Formula  Space group  Functional  Remark  Result
MnFe2Pt2Ni7  Pmm2  MACE-MPA-0 (machine-learned potential)  -  Hill shear modulus 100.4 GPa; polycrystalline Young's modulus (Hill) 259.2 GPa; polycrystalline Poisson's ratio ν (Hill average) 0.291
Al2GaIn3N6  P31m, trigonal  PET-OMat-S (machine-learned potential)  -  Hill shear modulus 78.25 GPa; polycrystalline Young's modulus (Hill) 198.7 GPa; ω_max(Γ) of the simulation cell 684.3 cm-1; mixing energy relative to InGaN2 and InAlN2 in the P3m1 structure -1.463 meV per atom
As3SbTa5  Cm, monoclinic  PET-OMAD-S (machine-learned potential)  -  Hill shear modulus 68.49 GPa; polycrystalline Young's modulus (Hill) 172.8 GPa; ω_max(Γ) of the simulation cell 258.6 cm-1; mixing energy relative to Ta5As4 and Ta5Sb4 in the I4/m structure -2.170 meV per atom; polycrystalline Poisson's ratio ν (Hill average) 0.262; isotropic aggregate V_P 4.142 km s⁻¹
Ge2O12SiSn3  P2, monoclinic  MACE-MPA-0 (machine-learned potential)  -  Hill shear modulus 16.10 GPa; polycrystalline Young's modulus (Hill) 39.03 GPa; ω_max(Γ) of the simulation cell 891.5 cm-1; mixing energy relative to SnSiO4 and SnGeO4 in the P2 structure 4.223 meV per atom; polycrystalline Poisson's ratio ν (Hill average) 0.212; isotropic aggregate V_P 3.296 km s⁻¹
Pb8SSe3Te4  C2/m, monoclinic  PBEsol  -  Hill shear modulus 28.48 GPa; polycrystalline Young's modulus (Hill) 71.71 GPa; polycrystalline Poisson's ratio ν (Hill average) 0.259
InGa2Al2P5  R3m  PET-OMat-S+D3(BJ) (machine-learned potential)  -  Hill shear modulus 43.24 GPa; polycrystalline Young's modulus (Hill) 109.8 GPa; elastic stiffness c11 143.6 GPa; elastic stiffness c12 49.64 GPa; elastic stiffness c13 41.25 GPa; elastic stiffness c33 161.5 GPa
Fe3Co2Ni  Cmmm  EAM (force field)  doubtful: it relaxed to a cell whose proportions differ from the given one's by over 8%  Hill shear modulus 59.16 GPa; polycrystalline Young's modulus (Hill) 158.8 GPa
In2SbAs  P-4m2  PET-OMat-S (machine-learned potential)  -  Hill shear modulus 21.11 GPa; polycrystalline Young's modulus (Hill) 54.55 GPa; mixing energy relative to InAs and InSb in the F-43m structure 16.23 meV per atom; polycrystalline Poisson's ratio ν (Hill average) 0.292; isotropic aggregate V_P 3.664 km s⁻¹; shear sound speed (polycrystalline) 1.985 km s⁻¹
zinc-blende Si0.5Ge0.5  F-43m, cubic  LDA  -  Hill shear modulus 61.96 GPa; polycrystalline Young's modulus (Hill) 149.8 GPa; elastic stiffness c11 147.9 GPa; elastic stiffness c12 54.60 GPa; elastic stiffness c44 74.91 GPa
Al3InAs4  P-43m  PBE  -  Hill shear modulus 35.44 GPa; polycrystalline Young's modulus (Hill) 89.39 GPa; mixing energy relative to InAs and AlAs in the F-43m structure 12.49 meV per atom; polycrystalline Poisson's ratio ν (Hill average) 0.261; Vickers hardness predicted by an empirical model 5.352 GPa; isotropic aggregate V_P 5.150 km s⁻¹
Hg2S4SeZn3  Imm2, orthorhombic  PET-OMAD-S (machine-learned potential)  -  Hill shear modulus 23.76 GPa; polycrystalline Young's modulus (Hill) 63.68 GPa; polycrystalline Poisson's ratio ν (Hill average) 0.340; isotropic aggregate V_P 4.025 km s⁻¹; shear sound speed (polycrystalline) 1.981 km s⁻¹; elastic Debye temperature θ_D 236.1 K
Al6As2PSb3  P31m, trigonal  PET-MAD-S 1.6 (machine-learned potential)  -  Hill shear modulus 32.52 GPa; polycrystalline Young's modulus (Hill) 82.71 GPa; ω_max(Γ) of the simulation cell 392.5 cm-1; mixing energy relative to Al2AsSb and Al2PSb in the P3m1 structure -1.245 meV per atom
Cd4ClIP6  C2, monoclinic  PET-OMat-S (machine-learned potential)  -  Hill shear modulus 21.57 GPa; polycrystalline Young's modulus (Hill) 54.66 GPa; ω_max(Γ) of the simulation cell 444.6 cm-1; mixing energy relative to Cd2P3Cl and Cd2P3I in the C2/c structure 3.328 meV per atom; polycrystalline Poisson's ratio ν (Hill average) 0.267; isotropic aggregate V_P 3.851 km s⁻¹
In4GaSb3As2  Cm  SevenNet-0 (machine-learned potential)  -  Hill shear modulus 13.77 GPa; polycrystalline Young's modulus (Hill) 37.03 GPa; ω_max(Γ) of the simulation cell 191.9 cm-1; mixing energy relative to In4GaAs5 and In4GaSb5 in the Imm2 structure 9.183 meV per atom; polycrystalline Poisson's ratio ν (Hill average) 0.345; Vickers hardness predicted by an empirical model 2.079 GPa
AlGaIn6N8  Pm, monoclinic  GFN1-xTB (tight binding)  -  Hill shear modulus 34.45 GPa; polycrystalline Young's modulus (Hill) 90.52 GPa; ω_max(Γ) of the simulation cell 485.6 cm-1; mixing energy relative to In3GaN4 and In3AlN4 in the Pm structure -5.415 meV per atom
In2GaSb3  P3m1  PET-OMat-S (machine-learned potential)  -  Hill shear modulus 18.78 GPa; polycrystalline Young's modulus (Hill) 48.29 GPa; elastic stiffness c11 66.20 GPa; elastic stiffness c12 25.61 GPa; elastic stiffness c13 20.00 GPa; elastic stiffness c33 74.39 GPa
BiSbSnTe4  C2/m, monoclinic  PET-MAD-S 1.6 (machine-learned potential)  -  Hill shear modulus 12.28 GPa; polycrystalline Young's modulus (Hill) 33.41 GPa; ω_max(Γ) of the simulation cell 143.4 cm-1; polycrystalline Poisson's ratio ν (Hill average) 0.361; isotropic aggregate V_P 2.830 km s⁻¹; shear sound speed (polycrystalline) 1.322 km s⁻¹
Cd4Mg3Te8Zn  I-4m2, tetragonal  PET-OMAD-S+D3(BJ) (machine-learned potential)  -  Hill shear modulus 12.31 GPa; polycrystalline Young's modulus (Hill) 33.71 GPa; ω_max(Γ) of the simulation cell 276.0 cm-1; mixing energy relative to CdZnTe2 and CdMgTe2 in the P-4m2 structure 3.407 meV per atom; polycrystalline Poisson's ratio ν (Hill average) 0.369; isotropic aggregate V_P 3.358 km s⁻¹
cubic perovskite CdCl3Cs  -  LDA  -  Hill shear modulus 18.81 GPa; polycrystalline Young's modulus (Hill) 49.34 GPa; elastic stiffness c11 78.85 GPa; elastic stiffness c12 25.99 GPa; elastic stiffness c44 14.94 GPa; polycrystalline Poisson's ratio ν (Hill average) 0.311
ordered Hf0.5Ti0.5Si2  F222, orthorhombic  PET-MAD-S 1.6 (machine-learned potential)  -  Hill shear modulus 94.94 GPa; polycrystalline Young's modulus (Hill) 230.3 GPa
Pt2Pd3  C2/m  MACE-MPA-0 (machine-learned potential)  -  Hill shear modulus 57.20 GPa; polycrystalline Young's modulus (Hill) 155.9 GPa
Co2AlPb2  P-3m1  EAM (force field)  -  Hill shear modulus 9.42 GPa; polycrystalline Young's modulus (Hill) 26.50 GPa; elastic stiffness c11 78.30 GPa; elastic stiffness c12 68.50 GPa; elastic stiffness c13 39.15 GPa; elastic stiffness c33 40.58 GPa
ordered Si0.125Ge0.875  P-43m, cubic  PET-OMAD-S (machine-learned potential)  -  Hill shear modulus 40.80 GPa; polycrystalline Young's modulus (Hill) 101.8 GPa; alloy formation energy referenced to the Fd-3m phases of silicon and germanium 5.315 meV per atom; polycrystalline Poisson's ratio ν (Hill average) 0.247; Vickers hardness predicted by an empirical model 6.160 GPa; isotropic aggregate V_P 4.942 km s⁻¹
FeCoPdNi  Pmmm  PET-OMat-S (machine-learned potential)  -  Hill shear modulus 83.13 GPa; polycrystalline Young's modulus (Hill) 216.0 GPa; polycrystalline Poisson's ratio ν (Hill average) 0.299
Zn2PBr  R3m  PET-OMAD-S+D3(BJ) (machine-learned potential)  -  Hill shear modulus 17.75 GPa; polycrystalline Young's modulus (Hill) 46.90 GPa; elastic stiffness c11 106.8 GPa; elastic stiffness c12 52.45 GPa; elastic stiffness c13 14.63 GPa; elastic stiffness c33 54.82 GPa
GeLiN3Si  Cm, monoclinic  PET-OMAD-S (machine-learned potential)  -  Hill shear modulus 99.34 GPa; polycrystalline Young's modulus (Hill) 240.3 GPa; ω_max(Γ) of the simulation cell 1031 cm-1; polycrystalline Poisson's ratio ν (Hill average) 0.210; isotropic aggregate V_P 8.240 km s⁻¹; shear sound speed (polycrystalline) 4.995 km s⁻¹
C4NbTa2Ti  Cmmm, orthorhombic  MACE-MPA-0 (machine-learned potential)  -  Hill shear modulus 212.0 GPa; polycrystalline Young's modulus (Hill) 525.7 GPa; polycrystalline Poisson's ratio ν (Hill average) 0.240
MoO8SnV2  Immm, orthorhombic  PET-OMat-S (machine-learned potential)  -  Hill shear modulus 98.70 GPa; polycrystalline Young's modulus (Hill) 255.7 GPa; ω_max(Γ) of the simulation cell 743.2 cm-1; mixing energy relative to V3MoO8 and Sn3MoO8 in the Immm structure 11.98 meV per atom; polycrystalline Poisson's ratio ν (Hill average) 0.295; isotropic aggregate V_P 7.896 km s⁻¹
AgSe3  Im-3m, cubic  PET-OMAD-S (machine-learned potential)  -  Hill shear modulus 19.33 GPa; polycrystalline Young's modulus (Hill) 53.19 GPa; elastic stiffness c11 133.4 GPa; elastic stiffness c12 40.12 GPa; elastic stiffness c44 9.70 GPa; ω_max(Γ) of the simulation cell 150.4 cm-1
AuCuTi2  P4mm, tetragonal  PET-OMAD-S (machine-learned potential)  -  Hill shear modulus 66.65 GPa; polycrystalline Young's modulus (Hill) 172.8 GPa; elastic stiffness c11 184.7 GPa; elastic stiffness c12 129.5 GPa; elastic stiffness c13 105.0 GPa; elastic stiffness c33 221.9 GPa
GeInO7ScSi  P1, triclinic  SevenNet-0+D3(BJ) (machine-learned potential)  -  Hill shear modulus 51.85 GPa; polycrystalline Young's modulus (Hill) 138.2 GPa; ω_max(Γ) of the simulation cell 1044 cm-1; mixing energy relative to In2GeSiO7 and Sc2GeSiO7 in the Cm structure 3.655 meV per atom; polycrystalline Poisson's ratio ν (Hill average) 0.333; isotropic aggregate V_P 6.768 km s⁻¹
Cu2MgTi  P4/mmm, tetragonal  PET-OMat-S (machine-learned potential)  -  Hill shear modulus 39.74 GPa; polycrystalline Young's modulus (Hill) 103.5 GPa; elastic stiffness c11 113.1 GPa; elastic stiffness c12 80.07 GPa; elastic stiffness c13 68.38 GPa; elastic stiffness c33 127.0 GPa